Simulation summary

Task: estimate the vdW-DF2 result for CaNiAl in Pbcm.
Answer: electronic density of states near the Fermi level (within about 0.4 eV) 0.537 states/eV per atom

Task: estimate the HSE06 result for neutral vanadium on the Pd site in V2Pd in Fd-3m (cell size N_atoms = 24).
Answer: electronic density of states near the Fermi level (within about 0.4 eV) 0.623 states/eV per atom

Q: What does PBEsol give for Br incorporated on the S sublattice (Br_S) in 3R-lithium titanium disulfide in R-3m (dopant: Br, 3.12%)?
A: The electronic density of states near the Fermi level (within about 0.4 eV) is 0.494 states/eV per atom.

Task: estimate the HSE03 result for a neutral vanadium vacancy (Vac_V) (next to 4 Ti and 4 V) in TiV3 in Fm-3m (cell size N_atoms = 32).
Answer: electronic density of states near the Fermi level (within about 0.4 eV) 1.219 states/eV per atom

Task: estimate the PBEsol result for a neutral Zn interstitial in LaZnHfAs3 in P21/m (24-atom cell).
Answer: electronic density of states near the Fermi level (within about 0.4 eV) 0.254 states/eV per atom

Q: What does r2SCAN give for Ag incorporated on the Pd sublattice (Ag_Pd) in TaPdCu4 in F-43m (1 of 4 replaced)?
A: The electronic density of states near the Fermi level (within about 0.4 eV) is 0.430 states/eV per atom.

Task: estimate the PBEsol result for HfZr2V2N5 in R-3m (remark: not the ground state; doubtful).
Answer: electronic density of states near the Fermi level (within about 0.4 eV) 0.572 states/eV per atom

Q: What does LDA give for neutral N in an interstitial position (N_i) in Cu5Ge in R32 (cell size N_atoms = 24)?
A: The electronic density of states near the Fermi level (within about 0.4 eV) is 0.281 states/eV per atom.